First-principles data

slab model of the monoclinic ZrO2 (010) surface (P21/c, free-standing, 6 cation layers), biaxial strain ε = +3%, bare surfaces; r2SCAN+rVV10 (remark: not checked against measurements); in-plane polar displacement of cations relative to anions at the film centre (magnitude): 0.102 Å